Crystal  Space group  Theory  Hyperbolic spectral bandwidth Δ(ħω) [eV]  Mean interband ε″ (800–2500 nm)
tetragonal intermetallic CaMg4In15  P4/mmm  r²SCAN  0.00  89
Ca4Pt2Cu  R-3m  r²SCAN  0.00  33
rhombohedral intermetallic Ca2LaAl9  R-3m  r²SCAN  0.00  63
tetragonal MgPt7Sn2P2 (magnesium platinum tin phosphide)  I4/mmm  r²SCAN  0.00  46
tetragonal Ba4Sb2N  I4/mmm  r2SCAN+rVV10  0.22  1.9
orthorhombic ScNbC (scandium niobium carbide)  Pmmn  r²SCAN  0.06  29
monoclinic intermetallic TiTa5Nb4  C2/m  r²SCAN  0.00  26
monoclinic intermetallic MgPd4Pt3  C2/m  r²SCAN  0.00  63
monoclinic Y4SiAsTe2  P2/m  r2SCAN+rVV10  0.06  1.9
Ni4RhPt5  P4/mmm  r²SCAN  0.00  48
La3Au4Al4  Immm  r²SCAN  0.00  33
tetragonal NiGaSi (nickel gallium silicide)  P4/nmm  r²SCAN  0.00  17
orthorhombic intermetallic CaGa2Al4  Cmmm  r²SCAN  0.00  37
orthorhombic Ni2Si (nickel silicide)  Pnma  r²SCAN  0.00  30
tetragonal intermetallic Ag2AuBi  P4/mmm  r²SCAN  0.00  22
trigonal intermetallic YCu8Zn3  P3m1  r²SCAN  0.00  57
CaCu5-type SrCu5  P6/mmm  r²SCAN  0.00  29
SrRuSb2  P4/nmm  r2SCAN+rVV10  0.43  17
Ca3Pd12Bi  P4/mmm  r²SCAN  0.00  34
Ca2PdAg  P4/mmm  r²SCAN  0.00  26
Ti4CN2  Cmcm  r²SCAN  0.00  48
ZrTi4Ni  P4/mmm  r²SCAN  0.00  52
orthorhombic intermetallic Ta6Nb5W  Immm  r²SCAN  0.00  13
tetragonal Ba2Au4In3Sb (barium gold indium antimonide)  P-4m2  r²SCAN  0.00  40